Calculated properties

compound  space group  system  theory  remark  result
tetragonal AgPdSr₂  P4/mmm  (110) surface, 10.6 Å thick  r²SCAN  -  work function 2.48 eV
tetragonal Al₂Ni₄TiSc  P4/mmm  -  r²SCAN  -  volume 13.0 Å³/atom
monoclinic AuPtCa₂  P2₁/m  (010) surface, 4.4 Å thick  PBEsol  -  near-Fermi-level density of states (DOS, window half-width ≈ 0.2 eV) 0.482 states/eV per atom
trigonal CrMgRbF₆  P312  (112̄0) surface, 10.5 Å thick  HSE06  -  calculated energy band gap 4.61 eV
tetragonal Ni₃Ta₂  P4/nmm  substitutional Hf impurity at the Ta site (Hf_Ta) (10-fold site), substituted fraction x = 1/16  HSE06  -  substitutional energy -0.41 eV
hexagonal calcium zinc oxysulfide  P6₃mc  (112̄0) surface, 5.6 Å thick  r²SCAN  -  γ_surf 0.86 J m-2
monoclinic Al₄In₃P₂As₅  Cm  -  N12  -  harmonic mean of the directional hole effective masses 0.225 m_0; isotropic shear modulus μ (Hill approximation) 38.39 GPa; isotropic Young's modulus in the Voigt–Reuss–Hill (VRH) scheme 97.39 GPa; Poisson's ratio (Hill) 0.269; H_V (empirical estimate) 5.796 GPa; aggregate compressional wave velocity V_P 5.224 km s⁻¹
rhombohedral CuAg₈  R3̄  (0001) surface, 6.9 Å thick  PET-MAD-S 1.6 (machine-learned potential)  -  γ_surf 0.94 J m-2
orthorhombic ruthenium diboride  Pmmn  (100) surface, 14.3 Å thick  HSE06  -  near-Fermi-level density of states (DOS, window half-width ≈ 0.2 eV) 0.157 states/eV per atom
monoclinic AgCr₂S₄  C2/m  -  r²SCAN  -  net magnetization 0.73 μ_B/atom
monoclinic Ca₅SrS₆  C2/m  (010) surface, 12.1 Å thick  vdW-DF3-opt1  -  E_vac − E_VBM 4.68 eV
aluminate sodalite Al₆Cd₄O₁₂Te  -  neutral Cd vacancy (V_Cd), pure-element reservoirs, 46-atom supercell  SOGGA  doubtful: it includes the strain energy of another functional's geometry  ΔE_f 5.65 eV
Y2PdAuAl4  Amm2  (010) surface, 8.7 Å film  r²SCAN+rVV10  -  near-Fermi-level density of states (DOS, window half-width ≈ 0.2 eV) 0.469 states/eV per atom
Ti3Cu2Al  P4/mmm  Ag substituting for Cu, 1 in 8  PBEsol  -  near-Fermi-level density of states (DOS, window half-width ≈ 0.4 eV) 1.049 states/eV per atom
tetragonal AgAuZrHf  P4mm  (110) surface, 12.2 Å thick  HSE06  -  near-Fermi-level density of states (DOS, window half-width ≈ 0.2 eV) 0.474 states/eV per atom
tetragonal Sn₃ZnPt₄Ca₂  P4̄m2  neutral Ca vacancy (V_Ca), calculated in a cell of 30 atoms  r²SCAN  -  near-Fermi-level density of states (DOS, window half-width ≈ 0.4 eV) 0.489 states/eV per atom
Hf4CuP  P4/mcc  Pd substituting for Cu, 1 in 4  LDA  doubtful: it includes the strain energy of another functional's geometry  substitutional energy -1.07 eV
monoclinic Pd₂La₂Mg₃  C2/m  (100) surface, 9.6 Å thick  rev-vdW-DF2  -  work function 3.04 eV
PtPd3Bi8  R-3  -  r²SCAN  -  formation energy from the elements -0.21 eV per atom
orthorhombic Al₄PtCa  Cmcm  (110) surface, 4.0 Å thick  HISS  -  work function 3.79 eV
tetragonal Cs₂O₈IBr  I4̄m2  -  MACE-MPA-0 (machine-learned potential)  -  isotropic aggregate V_S 1.256 km s⁻¹; elastic-constant Debye temperature T_D 146.3 K
zinc orthosilicate phase II  -  -  PBEsol  -  median of the energy distribution of optical transitions 10.41 eV
rhombohedral Al₂Ga₂Rh₃  R3̄m  (0001) surface, 20.2 Å thick  LDA  -  near-Fermi-level density of states (DOS, window half-width ≈ 0.2 eV) 0.487 states/eV per atom
Cd2HgZn3Se6  P3m1  neutral Zn interstitial, 36-atom cell, from the pure elements  r²SCAN+rVV10  doubtful: it includes the strain energy of another functional's geometry  ΔE_f 2.05 eV
tetragonal Cu₂Pt₉W  P4/mmm  neutral Cu-on-Pt antisite (Cu_Pt) (site 3 of 4), pure-element reservoirs, 48-atom supercell  PET-MAD-S 1.6 (machine-learned potential)  -  ΔE_f 0.10 eV
rock-salt ZrN  Fm-3m  Ta substituting for Zr, 1 in 27  MS-PBEl  -  near-Fermi-level density of states (DOS, window half-width ≈ 0.4 eV) 0.319 states/eV per atom
cubic Np₄SO₃  Pm3̄m  -  PBEsol  -  cell parameter a 4.962 Å
CaZnSbH  R-3m  -  PBEsol  -  m_e* 0.53 m_0
D022 niobium trialuminide  -  substitutional Ni impurity at the Nb site (Ni_Nb), substituted fraction x = 1/9  MACE-MPA-0 (machine-learned potential)  -  substitutional energy 1.48 eV
tetragonal In₄ZnPd  P4/mmm  (101) surface, 7.4 Å thick  r²SCAN  -  work function 4.10 eV
triclinic Al₂In₄P₅Sb  P1  neutral Al-on-In antisite (Al_In) (site 4 of 4), pure-element reservoirs, 48-atom supercell  HSE06  doubtful: it includes the strain energy of another functional's geometry  ΔE_f -0.65 eV
trigonal ZrHf₂S₂Se₄  P3m1  substitutional Sc impurity at the Zr site (Sc_Zr), substituted fraction x = 1/4  r²SCAN+rVV10  -  cell parameter a 3.722 Å; c-axis length 18.12 Å; doped-site bond distance d_avg, averaged over the 6 nearest neighbours 2.634 Å; relative change in volume per atom -1.094 %